Calculated properties

Crystal	System	Functional	Remark	Result
thermal ALD of CuAl2 on Al/Cu-terminated θ-CuAl2(101) from Cu(hfac)(cod), then Al(CH3)3	doses: 10 Pa for 2 s then 100 Pa for 10 s, with 5 s purges, cod: 1,5-cyclooctadiene, hfac: hexafluoroacetylacetonate	a mean-field microkinetic model on optB88-vdW//rev-vdW-DF2 (worse than guessing on published processes)	this model missed its lab check; the precursor already loosens a ligand as it lands; the model has no sink for the precursor's carbon, so any that stays limits growth; saturation is unsure, as dense layers rebuild the surface; no growth of CuAl2, with solid AlF3 favoured; that may be false, as this functional puts deposition too far uphill	net Al growth per cycle at 100 °C 0.00 atoms/nm²; net Cu growth per cycle at 100 °C 0.00 atoms/nm²
thermal ALD of RuAl on Al/Ru-terminated RuAl(110) from Ru(acac)3, then Al(CH3)3	doses: 10 Pa for 2 s then 100 Pa for 10 s, with 5 s purges, acac: acetylacetonate	a mean-field microkinetic model on RPBE//rev-vdW-DF2 (worse than guessing on published processes)	this model missed its lab check; the precursor already loosens a ligand as it lands; the model has no sink for the precursor's carbon, so any that stays limits growth; no growth of RuAl, with solid C favoured; that may be false, as this functional puts deposition too far uphill	net Al growth per cycle at 100 °C 0.00 atoms/nm²; net Ru growth per cycle at 100 °C 0.00 atoms/nm²; net Al growth per cycle at 200 °C 0.00 atoms/nm²; net Ru growth per cycle at 200 °C 0.00 atoms/nm²; net Al growth per cycle at 400 °C 0.011 atoms/nm²; net Ru growth per cycle at 400 °C 0.00 atoms/nm²